ωB97M-V//ωB97X-D3(BJ) gives the gas-phase dissociation CoCp(C2Me2)⁺ → CoCp + MeC≡CMe⁺ (C2Me2: 2-butyne) (remark: not checked against measurements) a dissociation energy at 0 K of 4.61 eV. ωB97M-V//ωB97X-D3(BJ) predicts that the gas-phase dissociation Zr(tBu)(OMe)3⁻ → Zr(OMe)3⁻ + tBu (remark: not checked against measurements; the ion is at best metastable) has a dissociation energy at 0 K of 1.97 eV. ωB97M-V//ωB97X-D3(BJ) predicts that the gas-phase dissociation PH2(SMe)⁺ → PH2 + SMe⁺ (rearranged) (remark: not checked against measurements) has a dissociation energy at 0 K of 2.01 eV. ωB97M-V//ωB97X-D3(BJ) gives the gas-phase dissociation W(CO)4(PMe3)⁺ → W(CO)3(PMe3)⁺ + CO (remark: not checked against measurements; far from the other functionals) a dissociation energy at 0 K of 1.73 eV.